Calculated properties

compound  space group  system  functional  defect formation energy [eV]
Nb2S7SeSn2  P3m1, trigonal  neutral vacant sulfur site (Va_{S}) (site 6 of 7), 36-atom supercell, referenced to the pure elements  r2SCAN+D3(BJ)  2.49